Within r2SCAN (VASP), interstitial carbon at an intrinsic stacking fault on the (111) plane of Ru (space group Fm-3m, cubic) is found to have a Bader charge of C (on the lowest site in the fault) of -0.8 e, a shortest C-Ru distance (on the lowest site in the fault) of 1.967 Å, a Bader charge of C (far from the fault) of -0.8 e, a shortest C-Ru distance (far from the fault) of 2.022 Å and a relaxation volume (far from the fault) of 7.5 Å³.
A C atom (in C2H7OSi; bonded to 3 H and Si; one of 2 alike) of the adsorbed product of the step O-SiMe2(NMe2)* + H2O → O-SiMe2(OH)* + HNMe2 (earlier: SiMe2(NMe2)2 binds at O-H and loses NMe2 as HNMe2) on α-cristobalite SiO2(101) with 4.9 single silanols per nm² (coverage 0.61 per nm²) was studied in r2SCAN on r2SCAN+rVV10 geometries (remark: the product may have lower forms), where its Bader charge of C (ground state) equals -0.77 e, its Bader charge of C (with the core hole, counting its charge) equals -1.40 e and its adsorbate's gain of Bader electrons with the core hole (which overstates the charge transfer) equals 0.08.
Within r2SCAN on r2SCAN+rVV10 geometries, a C atom (bonded to 3 H and C; C-C 1.55 Å; one of 3 alike) of intact adsorbed W(NtBu)2(NMe2)2 on Al₂O₃(0001) (α phase, clean surface) (coverage 0.73 × 10¹⁴ cm⁻²) is found to have a Bader charge of C (ground state) of -0.04 e, a Bader charge of C (with the core hole, counting its charge) of -1.10 e, an adsorbate's gain of Bader electrons with the core hole (which overstates the charge transfer) of 0.17 and a range of the initial-state C 1s shifts over the like atoms (highest less lowest) of 0.12 eV.
A C atom (bonded to 3 H and C) of intact adsorbed BuNH2 on (-111)-oriented monoclinic HfO₂ after surface hydroxylation (2.3 × 10¹⁴ terminal and 2.3 × 10¹⁴ bridging OH groups/cm²) (coverage 0.76 × 10¹⁴ cm⁻²) was studied in r2SCAN on r2SCAN+rVV10 geometries, where its Bader charge of C (ground state) equals 0.04 e, its Bader charge of C (with the core hole, counting its charge) equals -1.10 e and its adsorbate's gain of Bader electrons with the core hole (which overstates the charge transfer) equals 0.07.
A C atom (bonded to 2 H, C and Ga; one of 3 alike) of intact adsorbed GaEt3 on β-Si₃N₄(0001) slab terminated by 6.0 NH₂ and 6.0 NH per square nanometer of surface (coverage 0.67 × 10¹⁴ cm⁻²) was studied in r2SCAN on r2SCAN+rVV10 geometries, where its Bader charge of C (ground state) equals -0.28 e, its Bader charge of C (with the core hole, counting its charge) equals -1.14 e, its adsorbate's gain of Bader electrons with the core hole (which overstates the charge transfer) equals 0.09 and its range of the initial-state C 1s shifts over the like atoms (highest less lowest) equals 0.12 eV.
A C atom (in CH3; bonded to 3 H, and to 3 Co of the surface; one of 2 alike) of reacted Pt(MeCp)Me3 (split into C7H10Pt (on Co) and 2 × CH3 (on Co)) on clean (0001) surface of cobalt (coverage 1.19 × 10¹⁴ cm⁻²) was studied in r2SCAN on r2SCAN+rVV10 geometries (remark: other products may be lower), where its Bader charge of C (ground state) equals -0.50 e, its Bader charge of C (with the core hole, counting its charge) equals -1.24 e, its adsorbate's gain of Bader electrons with the core hole (which overstates the charge transfer) equals 0.78 and its range of the initial-state C 1s shifts over the like atoms (highest less lowest) equals 0.26 eV.
A C atom (in C4H12NSi; bonded to 3 H and N; one of 2 alike) of reacted SiMe3(NMe2) (split into C4H12NSi (on Mo) and CH3 (on Mo)) on clean (110) surface of molybdenum (coverage 0.89 × 10¹⁴ cm⁻²) was studied in r2SCAN on r2SCAN+rVV10 geometries (remark: other products may be lower), where its Bader charge of C (ground state) equals 0.28 e, its Bader charge of C (with the core hole, counting its charge) equals -0.81 e, its adsorbate's gain of Bader electrons with the core hole (which overstates the charge transfer) equals 0.54 and its range of the initial-state C 1s shifts over the like atoms (highest less lowest) equals 0.24 eV.
Within r2SCAN on r2SCAN+rVV10 geometries, a C atom (in C5H9O2; bonded to H and 2 C) of reacted acetylacetone (enol) (turned into C5H9O2 (with H from the slab, on Si)) on hydrogen-passivated Si(110) surface with one H per outermost Si atom (coverage 0.80 × 10¹⁴ cm⁻²) (remark: other products may be lower) is found to have a Bader charge of C (ground state) of 0.12 e, a Bader charge of C (with the core hole, counting its charge) of -1.22 e and an adsorbate's gain of Bader electrons with the core hole (which overstates the charge transfer) of 0.12.
A C atom (bonded to H, N and C; one of 2 alike) of intact adsorbed pyridine on bare AlN(10-10) surface (coverage 1.08 × 10¹⁴ cm⁻²) was studied in r2SCAN on r2SCAN+rVV10 geometries (remark: less sure, as electrons probably drifted into a level that the hole pulls down), where its Bader charge of C (with the core hole, counting its charge) equals -0.72 e and its adsorbate's gain of Bader electrons with the core hole (which overstates the charge transfer) equals 0.24.
A C atom (bonded to H, 2 C and Mg; one of 5 alike) of intact adsorbed MgCp2 on O-covered Ir(111) (0.25 ML, fcc sites, 2×2) (coverage 0.98 × 10¹⁴ cm⁻²) was studied in r2SCAN on r2SCAN+rVV10 geometries (remark: partly dissociated, with a bond stretched by over 18%), where its Bader charge of C (ground state) equals -0.18 e, its Bader charge of C (with the core hole, counting its charge) equals -1.27 e, its adsorbate's gain of Bader electrons with the core hole (which overstates the charge transfer) equals 0.71 and its range of the initial-state C 1s shifts over the like atoms (highest less lowest) equals 0.24 eV.
Within r2SCAN on r2SCAN+rVV10 geometries, a C atom (bonded to H, O and 2 C) of intact adsorbed iPrOH on amorphous InGaZnO₄ surface at a coverage of 6.9 OH per nm² (coverage 0.86 × 10¹⁴ cm⁻²) (remark: one small patch, and a learned potential made the glass; the surface is metastable, as it has a lower form) is found to have a Bader charge of C (ground state) of 0.49 e, a Bader charge of C (with the core hole, counting its charge) of -0.59 e and an adsorbate's gain of Bader electrons with the core hole (which overstates the charge transfer) of 0.13.